Q: What does r2SCAN+U+rVV10 give for Cl6 Co1 Cs1 Sb1 (space group P312, #149)?
A: The first-neighbor distance r(Co–Cl) is 2.46 Å, the first-neighbor distance r(Sb–Cl) is 2.66 Å and the first-neighbor distance r(Cs–Cl) is 3.42 Å.

Q: What does r2SCAN give for SrCu2SbAs (space group P4/nmm)?
A: The first-neighbor distance r(Cu–As) is 2.50 Å, the first-neighbor distance r(Cu–Sb) is 2.62 Å and the first-neighbor distance r(Sr–As) is 3.32 Å.

Q: What does r2SCAN give for Au8 Ga2 Mn1 (space group P-1, #2)?
A: The first-neighbor distance r(Au–Ga) is 2.57 Å and the first-neighbor distance r(Mn–Au) is 2.79 Å.

Task: estimate the r2SCAN+rVV10 result for Co1 Fr2 Se2 (space group Ibam, #72).
Answer: first-neighbor distance r(Co–Se) 2.45 Å and first-neighbor distance r(Fr–Se) 3.62 Å

Q: What does r2SCAN give for O1 Pd1 Sc1 Y2 (space group P4/mmm, #123)?
A: The first-neighbor distance r(Sc–O) is 2.09 Å, the first-neighbor distance r(Y–O) is 2.40 Å and the first-neighbor distance r(Y–Pd) is 3.18 Å.

Task: estimate the r2SCAN+rVV10 result for Cs3 S6 U1 Y2 (space group C2/m, #12).
Answer: first-neighbor distance r(Y–S) 2.78 Å, first-neighbor distance r(U–S) 2.83 Å and first-neighbor distance r(Cs–S) 3.44 Å

Task: estimate the r2SCAN result for Au5 Ca6 P1 (space group Immm, #71).
Answer: first-neighbor distance r(Ca–Au) 3.02 Å and first-neighbor distance r(Ca–P) 3.03 Å

Q: What does r2SCAN+rVV10 give for NaLa2PaS6 (space group R3)?
A: The first-neighbor distance r(Pa–S) is 2.64 Å, the first-neighbor distance r(Na–S) is 2.79 Å and the first-neighbor distance r(La–S) is 2.84 Å.

Q: What does r2SCAN+rVV10 give for tellurium (space group R-3, #148)?
A: The shortest Te–Te distance is 2.86 Å.

Task: estimate the r2SCAN+U result for KFeGaF6 (space group C2/c).
Answer: first-neighbor distance r(Ga–F) 1.89 Å, first-neighbor distance r(Fe–F) 2.07 Å and first-neighbor distance r(K–F) 2.66 Å

Q: What does r2SCAN give for ScPt2 (space group Pnma)?
A: The first-neighbor distance r(Sc–Pt) is 2.73 Å.

Q: What does r2SCAN give for Ag9 Ca1 Sn2 (space group R-3m, #166)?
A: The shortest Ag–Ag distance is 2.76 Å, the first-neighbor distance r(Ag–Sn) is 3.22 Å and the first-neighbor distance r(Ca–Ag) is 3.23 Å.

Q: What does r2SCAN give for Al2 Sr1 Zn3 (space group Cmcm, #63)?
A: The shortest Zn–Zn distance is 2.50 Å, the first-neighbor distance r(Zn–Al) is 2.56 Å and the first-neighbor distance r(Sr–Zn) is 3.29 Å.

Task: estimate the r2SCAN+U result for Cs2 H4 O20 P6 U3 (space group C2/m, #12).
Answer: first-neighbor distance r(H–P) 1.40 Å, first-neighbor distance r(P–O) 1.51 Å, first-neighbor distance r(U–O) 2.24 Å and first-neighbor distance r(Cs–O) 3.19 Å

Q: What does r2SCAN give for Ba1 Ca1 Zn10 (space group Pmmm, #47)?
A: The shortest Zn–Zn distance is 2.58 Å, the first-neighbor distance r(Ca–Zn) is 3.04 Å and the first-neighbor distance r(Ba–Zn) is 3.25 Å.

Q: What does r2SCAN give for Fe1 Ga3 Sc4 (space group P4/mmm, #123)?
A: The first-neighbor distance r(Sc–Fe) is 2.77 Å and the first-neighbor distance r(Sc–Ga) is 2.88 Å.

Task: estimate the r2SCAN+rVV10 result for Rb2NiCrS4 (space group Fddd).
Answer: first-neighbor distance r(Cr–S) 2.13 Å, first-neighbor distance r(Ni–S) 2.20 Å and first-neighbor distance r(Rb–S) 3.31 Å

Task: estimate the r2SCAN result for Ca1 Cu2 Sc1 Si2 (space group P-3m1, #164).
Answer: first-neighbor distance r(Cu–Si) 2.40 Å, first-neighbor distance r(Sc–Cu) 2.76 Å and first-neighbor distance r(Ca–Si) 3.16 Å

Task: estimate the r2SCAN result for B1 La1 Si1 (space group P-6m2, #187).
Answer: first-neighbor distance r(Si–B) 2.08 Å and first-neighbor distance r(La–Si) 3.11 Å

Q: What does r2SCAN give for B2 Os1 Tb1 (space group Pnma, #62)?
A: The shortest B–B distance is 1.78 Å, the first-neighbor distance r(Os–B) is 2.23 Å and the first-neighbor distance r(Tb–B) is 2.62 Å.

Q: What does r2SCAN+U+rVV10 give for Br5 I1 Tl2 V1 (space group Imm2, #44)?
A: The first-neighbor distance r(V–Br) is 2.46 Å, the first-neighbor distance r(V–I) is 2.74 Å and the first-neighbor distance r(Tl–I) is 3.58 Å.

Q: What does r2SCAN+rVV10 give for Ba2 Cs3 Pa1 S6 (space group C2/m, #12)?
A: The first-neighbor distance r(Pa–S) is 2.68 Å, the first-neighbor distance r(Ba–S) is 3.14 Å and the first-neighbor distance r(Cs–S) is 3.44 Å.

Task: estimate the r2SCAN result for In11 La5 Pd6 (space group Cmmm, #65).
Answer: first-neighbor distance r(Pd–In) 2.69 Å, first-neighbor distance r(La–Pd) 2.94 Å and first-neighbor distance r(La–In) 3.33 Å

Q: What does r2SCAN give for Ti6Rh5Ge (space group Immm)?
A: The first-neighbor distance r(Ti–Rh) is 2.68 Å and the first-neighbor distance r(Ti–Ge) is 2.75 Å.

Task: estimate the r2SCAN result for Be2 F8 K3 Na1 (space group P-3m1, #164).
Answer: first-neighbor distance r(Be–F) 1.51 Å, first-neighbor distance r(Na–F) 2.23 Å and first-neighbor distance r(K–F) 2.51 Å

Task: estimate the r2SCAN result for Nb5Rh (space group Cmmm).
Answer: shortest Nb–Nb distance 2.80 Å and first-neighbor distance r(Nb–Rh) 2.80 Å

Task: estimate the r2SCAN+rVV10 result for GdHIF (space group R-3m).
Answer: first-neighbor distance r(Gd–H) 2.27 Å, first-neighbor distance r(Gd–F) 2.35 Å and first-neighbor distance r(Gd–I) 3.16 Å

Task: estimate the r2SCAN+U result for Pb2NiWO6 (space group Fm-3m).
Answer: first-neighbor distance r(W–O) 1.92 Å, first-neighbor distance r(Ni–O) 2.06 Å and first-neighbor distance r(Pb–O) 2.81 Å

Q: What does r2SCAN give for H4 K1 Na3 (space group I4/mmm, #139)?
A: The first-neighbor distance r(Na–H) is 2.30 Å and the first-neighbor distance r(K–H) is 2.55 Å.

Task: estimate the r2SCAN result for Ag1 Mg1 Zn4 (space group F-43m, #216).
Answer: shortest Zn–Zn distance 2.53 Å, first-neighbor distance r(Ag–Zn) 2.97 Å and first-neighbor distance r(Mg–Zn) 2.98 Å

Task: estimate the r2SCAN result for B12 Mg1 Si2 (space group Pnma, #62).
Answer: shortest B–B distance 1.75 Å, first-neighbor distance r(Si–B) 1.99 Å and first-neighbor distance r(Mg–B) 2.35 Å

Task: estimate the r2SCAN+U result for Li3Ti2V2O8 (space group C2/m).
Answer: first-neighbor distance r(V–O) 1.97 Å, first-neighbor distance r(Ti–O) 1.98 Å and first-neighbor distance r(Li–O) 2.07 Å